DFT results

HSE06 predicts that a Sc-site vacancy in Sc6MoO12 (R-3) has a triple donor level (3+/2+) above Ev of 0.97 eV, a triple donor level (3+/2+) below Ec of 2.83 eV, a double donor level (2+/+) above Ev of 1.41 eV, a double donor level (2+/+) below Ec of 2.39 eV, a donor level (+/0) above Ev of 1.66 eV and a donor level (+/0) below Ec of 2.14 eV.
HSE06 predicts that As on Si's site next to interstitial C in diamond cubic Si (Fd-3m) has a donor level (+/0) above Ev of 0.68 eV, a donor level (+/0) below Ec of 0.46 eV, an acceptor level (0/-) above Ev of 0.82 eV and an acceptor level (0/-) below Ec of 0.33 eV.
r2SCAN with HSE06 band edges predicts that O vacancy in TmAcWO6 (P312) (remark: further charges may be stable; 4f levels left out) has a double donor level (2+/+) above Ev of 3.48 eV, a double donor level (2+/+) below Ec of 1.20 eV, a donor level (+/0) above Ev of 3.78 eV and a donor level (+/0) below Ec of 0.89 eV.
r2SCAN with HSE06 band edges predicts that interstitial Zr in HZO (HfZrO4) (P-1) (remark: further charges may be stable) has a transition level (4+/3+) above Ev of 2.79 eV, a transition level (4+/3+) below Ec of 2.59 eV, a triple donor level (3+/2+) above Ev of 3.51 eV, a triple donor level (3+/2+) below Ec of 1.87 eV, a double donor level (2+/+) above Ev of 3.88 eV and a double donor level (2+/+) below Ec of 1.50 eV.
r2SCAN with HSE06 band edges predicts that interstitial H in wollastonite (CaSiO3) (P-1) has a transition level (+/-) above Ev of 4.46 eV and a transition level (+/-) below Ec of 2.20 eV.
r2SCAN+rVV10 with HSE06 band edges gives a Sn-on-Sb substitution in antimony sulfide (Sb2S3) (C2/m) (Wyckoff site 4i, x = 0.25, y = 0, z = 0.68) (remark: further charges may be stable) a transition level (+/-) above Ev of 0.51 eV and a transition level (+/-) below Ec of 1.25 eV.
r2SCAN with HSE06 band edges predicts that a La-site vacancy in LaPS (Pnma) (4c site (0.48, 0.25, 0.85)) (remark: further charges may be stable) has a double acceptor level (-/2-) above Ev of 0.72 eV and a double acceptor level (-/2-) below Ec of 0.01 eV.
HSE06 predicts that a Se-site vacancy in AgCd2InSe4 (I-42m) (remark: further charges may be stable) has a transition level (2+/0) above Ev of 0.68 eV and a transition level (2+/0) below Ec of 0.52 eV.